ωB97M-V/C-PCM//B3LYP-D4 predicts that F⁻-induced Si–Si bond scission in the silicon model cluster SiF3–SiH2SiH3 in water (3 added explicit waters, c(etchant) = 1 mol/L, along the associative path) (remark: this method missed its lab check; no saddle was found, so a constrained structure stands in for it) has a ΔG of TS1 for Si-F bond formation at 25 °C with respect to the separate reactants of 29.5 kJ mol⁻¹.
PBE0-D3(BJ)/SMD//B3LYP-D4 predicts that the aqueous cleavage of the Ge-O bond of GeH(GeH3)2-OH (a cluster model of germanium) by water (associative mechanism, in pure water, 3 extra water molecules treated explicitly) (remark: this method missed its lab check; in ωB97M-V/SMD it lies below a neighboring minimum, so is no barrier from that side) has a free energy of TS1 with respect to the isolated reactants at 25 °C (Ge–O formation with 2 H transfers) of 94.4 kJ mol⁻¹ and a free energy of the second transition state (Ge–O bond breaking and 2 hydrogen transfers) with respect to the isolated reactants at 25 °C of 93.6 kJ mol⁻¹.
ωB97M-V/C-PCM//B3LYP-D4 gives oxidation of the Si-H bond of Si(OSiH3)2(SiH3)-H by H2O2 in aqueous HF-containing solution, Si(OSiH3)2(SiH3)-H modelling native SiOx on Si (stepwise oxidation mechanism, with 3 additional explicit waters, etchant as a preformed complex at 1 M) (remark: this method missed its lab check; in ωB97M-V/SMD it lies below a neighboring minimum, so is no barrier from that side) a Gibbs free energy of the first transition state (Si-O bond formation and H transfer) relative to the separated reactants at 25 °C of 64.2 kJ mol⁻¹.
r2SCAN-D4/SMD//B3LYP-D4 predicts that the hydrolysis of the Si–H bond of the silicon cluster model SiH(SiH3)(OH)-H in water (associative mechanism, in pure water, 3 extra water molecules treated explicitly) (remark: this method missed its lab check; in ωB97M-V/SMD it lies below a neighboring minimum, so is no barrier from that side) has a free energy of TS1 with respect to the isolated reactants at 25 °C (Si–O formation with 2 H transfers) of 72.7 kJ mol⁻¹.
PBE0-D3(BJ)/SMD//B3LYP-D4 predicts that SiF3–OSi(OH)3 + H3O⁺(aq) (Si–O acid hydrolysis, SiO2 cluster model) (6 added explicit waters, c(etchant) = 1 mol/L, along the associative path) (remark: this method missed its lab check; no saddle was found, so a constrained structure stands in for it; probably too high, as the hydronium must stay beside the bond) has a Gibbs free energy of the first transition state (Si-O bond formation and H transfer) relative to the separated reactants at 25 °C of 33.0 kJ mol⁻¹.
ωB97M-V/C-PCM//B3LYP-D4 gives the NH3-promoted aqueous hydrolysis of the B–O bond in the borosilicate glass model cluster BF2–OSi(OH)3 (3 added explicit waters, c(etchant) = 1 mol/L, along the associative path) (remark: this method missed its lab check; no saddle was found, so a constrained structure stands in for it; in ωB97M-V/SMD it lies below a neighboring minimum, so is no barrier from that side) a free energy of TS1 with respect to the isolated reactants at 25 °C (B–O formation with 2 H transfers) of 9.3 kJ mol⁻¹.
PBE0-D3(BJ)/SMD//B3LYP-D4 predicts that In–O bond cleavage in In(OH)F(H2O)-OIn(OH)2(H2O) (a cluster model of In2O3) by HF2⁻ in aqueous solution (3 additional explicit H₂O, etchant at 1 mol L⁻¹, path starting with binding of the new group at the metal center) (remark: this method missed its lab check; includes the metal's uptake of water; the metal may hold too few waters; forms with a further bridge, which can be much lower, were left out) has a ΔG of TS1 for In-F bond formation at 25 °C with respect to the separate reactants of -25.4 kJ mol⁻¹, a ΔG(INT1) at 25 °C relative to separated reactants (scissile bond intact, incoming non-water ligand coordinated to the metal) of -70.6 kJ mol⁻¹, a Gibbs energy at 25 °C of the second transition state, where the indium–fluorine bond forms, referenced to infinitely separated reactants of -25.7 kJ mol⁻¹, a Gibbs free energy change at 25 °C from the separated reactants to the second intermediate, with the bond intact and a new non-water ligand on the metal center of -65.9 kJ mol⁻¹ and a ΔG‡ for In-O bond cleavage via TS3 measured from the separated reactants at 25 °C of -28.6 kJ mol⁻¹.
LC-ωPBE-D3(BJ)/SMD//B3LYP-D4 gives the aqueous cleavage of the Si-N bond of Si(SiH3)(NH2)2-NHSiH3 (a cluster model of silicon-rich nitride) by HF with H3O⁺ (associative mechanism, 3 additional explicit waters, preformed etchant complex at 1 mol/L) (remark: this method missed its lab check) a ΔG of TS1 for Si-O bond formation at 25 °C with respect to the separate reactants of -22.1 kJ mol⁻¹, a Gibbs free energy at 25 °C of adduct intermediate Int1 referenced to the infinitely separated reactants of -41.3 kJ mol⁻¹ and a Gibbs free energy at 25 °C of the 3rd activated complex (Si-F bond making plus 2 hydrogen transfers) minus that of the isolated reactants of -45.0 kJ mol⁻¹.
ωB97M-V/SMD//B3LYP-D4 predicts that the aqueous oxidation of the Si-C bond of Si(OH)2F-CH2SiH3 (a cluster model of SiC or SiCO) by H2O2 (3 further explicit waters, etchant at 1 mol/L, multistep oxidation) (remark: this method missed its lab check; in ωB97M-V/SMD it lies below a neighboring minimum, so is no barrier from that side) has a Gibbs free energy of the first transition state (Si-O bond formation and H transfer) relative to the separated reactants at 25 °C of 58.9 kJ mol⁻¹.
r2SCAN-D4/SMD//B3LYP-D4 gives Si–H hydrolysis of Si(OH)3-H (aqueous, H3PO4-assisted) (3 added explicit waters, c(etchant) = 1 mol/L, along the associative path) (remark: this method missed its lab check; in ωB97M-V/SMD it lies below a neighboring minimum, so is no barrier from that side) a ΔG of TS1 for Si-O bond formation at 25 °C with respect to the separate reactants of 57.0 kJ mol⁻¹.
ωB97M-V/C-PCM//B3LYP-D4 predicts that Si–Si bond rupture in aqueous medium with HF2⁻ as the etching species (silicon represented by the cluster Si(SiH3)F2–SiH3) (microsolvated with 1 extra H2O, 1 mol·L⁻¹ etchant, associative (via adduct)) (remark: this method missed its lab check; no saddle was found, so a constrained structure stands in for it; in ωB97M-V/SMD it lies below a neighboring minimum, so is no barrier from that side; with so few waters the separated reactants lie too high, so the etchant seems too reactive) has a Gibbs free energy of the first transition state (Si-F bond formation and H transfer) relative to the separated reactants at 25 °C of 30.5 kJ mol⁻¹.
DLPNO-CCSD(T)/CBS//B3LYP-D4 plus ωB97M-V/SMD solvation gives Si–O bond cleavage in SiH2(GeH3)-OH (a cluster model of SiGe) by HF2⁻ in aqueous solution (3 added explicit waters, c(etchant) = 1 mol/L, along the associative path) (remark: this method missed its lab check; no saddle was found, so a constrained structure stands in for it) a ΔG of TS1 for Si-F bond formation at 25 °C with respect to the separate reactants of 56.9 kJ mol⁻¹ and a ΔG‡ for Si-O bond cleavage via TS3 measured from the separated reactants at 25 °C of 31.9 kJ mol⁻¹.
ωB97M-V/C-PCM//B3LYP-D4 predicts that the aqueous oxidation of the Ga-P bond of Ga(OH)2(H2O)-PH2 (a cluster model of GaP) by HO2⁻ (3 further explicit waters, etchant at 1 mol/L, multistep oxidation) (remark: this method missed its lab check; probably too high, as this functional overestimates saddles with a long O-O bond; includes the metal's uptake of water; the metal may hold too few waters) has a G(TS1) − G(separated reactants), P-O forms, O-O breaks, 2 H transfers, 25 °C of 50.2 kJ mol⁻¹.
ωB97M-V/SMD//B3LYP-D4 predicts that the aqueous oxidation of the Si-H bond of SiH2(NH2)-H (a cluster model of hydrogen-rich nitride or polysilazane) by peracetic acid (reactants plus 3 explicit H2O, etchant conc. 1 M, multistep oxidative route) (remark: this method missed its lab check; no saddle was found, so a constrained structure stands in for it) has a ΔG of TS1 for Si-O bond formation at 25 °C with respect to the separate reactants of 38.6 kJ mol⁻¹.
r2SCAN-D4/SMD//B3LYP-D4 gives the attack of OH⁻ on Si(OH)3-OTi(OH)3 (a cluster representing titanium silicate) that breaks the Si–O bond in water (3 added explicit waters, c(etchant) = 1 mol/L, along the associative path) (remark: this method missed its lab check; includes the metal's uptake of water; the metal may hold too few waters; forms with a further bridge, which can be much lower, were left out) a Gibbs free energy of the first transition state (Si-O bond formation and H transfer) relative to the separated reactants at 25 °C of -3.2 kJ mol⁻¹.
LC-ωPBE-D3(BJ)/SMD//B3LYP-D4 gives the aqueous cleavage of the Ge-O bond of Ge(GeH3)3-OGeH3 (a cluster model of germanium's native oxide) by HF with H3O⁺ (associative mechanism, 3 additional explicit waters, preformed etchant complex at 1 mol/L) (remark: this method missed its lab check) a Gibbs free energy of the first transition state (Ge-F bond formation and H transfer) relative to the separated reactants at 25 °C of 13.7 kJ mol⁻¹, a ΔG of the adduct intermediate with respect to the separate reactants at 25 °C of 5.4 kJ mol⁻¹ and a G(product complex) − G(separated reactants) at 25 °C of -2.2 kJ mol⁻¹.